{"formula": "NaTaTe2", "sg": "P63/mmc", "xc": "r²SCAN+rVV10", "heat of formation [eV per atom]": -0.63}
{"formula": "KBaP7", "sg": "P21/m", "xc": "r²SCAN+rVV10", "heat of formation [eV per atom]": -0.54}
{"formula": "MoC metal gate on 2.3 nm HfO2 over 0.4 nm SiO2 (cap plane: 1 Sc, oxygen plane: 3 N, contact plane: 2 Re)", "xc": "PBE", "work per unit area to separate the interface into two free surfaces [J/m²]": 6.39}
{"formula": "HfO2: polar orthorhombic HfO2 with 1 C, 1 Ti and 1 H added, and 1 Hf removed, in charge state +1, structure 50a7db", "xc": "Our DFT code (PBEsol)", "net change in energy since the start [eV]": -1.30}
{"formula": "KPt2Ge2", "sg": "I4/mmm", "case": "(001) surface", "xc": "PBE", "specific surface energy [J/m²]": 0.27}
{"formula": "RbAcMo2O8", "sg": "I4/m", "xc": "r²SCAN", "total magnetic moment per atom [μ_B/atom]": 0.00}
{"formula": "Si: silicon with 1 B, 1 P and 1 H added, and 1 Si removed, in charge state +1, structure 76b155", "xc": "Our DFT code (PBEsol)", "net change in energy since the start [eV]": -0.06}
{"formula": "YRu2Ge2", "sg": "I4/mmm", "xc": "r²SCAN+rVV10", "ρ [g cm⁻³]": 8.29, "energy relative to the most stable decomposition products [meV per atom]": -81, "cohesive energy of the solid [eV per atom]": 5.88, "density of states at the Fermi level [per eV per atom]": 0.45}
{"formula": "GaAs: GaAs with 2 N and 1 H added, and 2 As and 1 Ga removed, in charge state −2, structure c22bdf", "xc": "Our DFT code (PBEsol)", "net change in energy since the start [eV]": 0.60}
{"formula": "La3Mg3Ni2Au(20-21)", "sg": "P-6", "case": "without spin polarization", "xc": "r²SCAN", "specific surface energy [J/m²]": 0.97}
{"formula": "H–Si(NH)–O–Si–CH3 dimers", "xc": "VASP (PBE, initial state)", "N 1s chemical shift [eV]": -0.24, "shift in 2p binding energy of the Si atom on the right [eV]": 0.51}
{"formula": "ThCr2Si2-type BaRh2As2", "xc": "r²SCAN+rVV10", "ρ [g cm⁻³]": 7.77, "energy relative to the most stable decomposition products [meV per atom]": -108, "cohesive energy of the solid [eV per atom]": 4.94, "density of states at the Fermi level [per eV per atom]": 0.62}
{"formula": "SmRu2Al2B(001)", "sg": "P4/mmm", "xc": "r²SCAN", "specific surface energy [J/m²]": 1.55}
{"formula": "LaScGa", "sg": "I4/mmm", "xc": "PBE", "heat of formation [eV per atom]": -0.45}
{"formula": "BiTe3", "sg": "C2", "xc": "r²SCAN+rVV10", "E_exfol [meV Å⁻²]": 20.4, "non-dispersion part of the exfoliation energy [meV Å⁻²]": 5.5}
{"formula": "breithauptite (NiSb)", "sg": "P63/mmc", "xc": "r²SCAN+rVV10", "total magnetic moment per atom [μ_B/atom]": 0.00}
{"formula": "boron-doped silicon grown at 1200 °C with a dopant concentration of 10^20.3 cm⁻³", "xc": "VASP (PBEsol with hybrid band edges)", "log10 p (cm^-3)": 20.30, "acceptor ionization energy [eV]": 0.0274, "supersaturation (μ − μ_sat) [eV]": 0.210}
{"formula": "MgHf2ZrN4", "sg": "I4/mmm", "xc": "r²SCAN", "compression modulus [GPa]": 251}
{"formula": "HfN on nitride planes Al·Al·Al·Al·Al·Al·Al·Al on GaN at −2.4% strain, In in channel plane 4", "xc": "Our DFT code (PBE)", "remark": "planes in order from the GaN", "sheet carrier density [10¹²/cm²]": 31.5, "⟨ΦB⟩ [eV]": 1.50, "minimum nitride-plane buckling [Å]": 0.61, "two-dimensional electron gas (2DEG) depth [Å]": 8.08, "subband level spacing ΔE_sub [eV]": 1.17}
{"formula": "Co4P6N12S", "sg": "I-43m", "xc": "r²SCAN", "compression modulus [GPa]": 160}
{"formula": "Al-doped 4H-SiC (10^19.3 cm⁻³) grown at 2000 °C with an anion share of 1", "xc": "VASP (PBEsol with hybrid band edges)", "log10 p (cm^-3)": 16.91, "acceptor ionization energy [eV]": 0.354, "supersaturation (μ − μ_sat) [eV]": -0.617}
{"formula": "scheelite LaNbO4", "xc": "r²SCAN", "ρ [g cm⁻³]": 5.78, "energy relative to the most stable decomposition products [meV per atom]": -83, "cohesive energy of the solid [eV per atom]": 7.05, "lab value": "LaNbO4 (monoclinic, C2/c): density = 5.906 g/cm³ (powder, X-ray density, XRD unit cell)"}
{"formula": "KSrP", "sg": "Pnma", "xc": "r²SCAN+rVV10", "heat of formation [eV per atom]": -0.93}
{"formula": "Hf2N2Po", "sg": "Immm", "xc": "r²SCAN+rVV10", "volume per atom [A^3/atom]": 19.6}
{"formula": "CuPN2", "sg": "R-3m", "xc": "r²SCAN", "ρ [g cm⁻³]": 5.69, "energy relative to the most stable decomposition products [meV per atom]": 163, "cohesive energy of the solid [eV per atom]": 4.33}
{"formula": "VPt", "sg": "P4/mmm", "case": "(100) surface", "xc": "PBE", "specific surface energy [J/m²]": 2.56}
{"formula": "cubic GaN crystal with 10^15.8 magnesium atoms per cubic centimeter, grown at 850 °C and anion share 0.9 in a hydrogen ambient of 10^−2 bar and subsequently heat-treated at 800 °C", "xc": "Our DFT code (r²SCAN)", "remark": "hydrogen from H2 or its compound with the anion, whichever gives it the lower chemical potential", "Fermi level position at room temperature [eV]": 0.250, "acceptor ionization energy [eV]": 0.127}
{"formula": "BiSbS3", "sg": "Pnma", "xc": "HSE06", "calculated direct band gap [eV]": 1.92}
{"formula": "MnCl2", "sg": "P-3m1", "xc": "r²SCAN+U", "remark": "the magnetic order is undecided", "total magnetic moment per atom [μ_B/atom]": 1.67}
{"formula": "BaNi(11-20)", "sg": "P63/mmc", "case": "without spin polarization", "xc": "PBE", "specific surface energy [J/m²]": 0.54}
{"formula": "PbSnF6", "sg": "R-3", "xc": "HSE06", "calculated energy band gap [eV]": 6.71}
{"formula": "MgTeO3", "sg": "Pnma", "xc": "r²SCAN+rVV10", "heat of formation [eV per atom]": -1.92}